Computed values

crystal & space group & theory & calculated band gap [eV] \\
\hline
Ti$_{2}$Mo & P4/mmm & hybrid DFT (HSE06) & 0.00 \\
lithium calcium borate & P$\bar{1}$ & M06-2X & 8.98 \\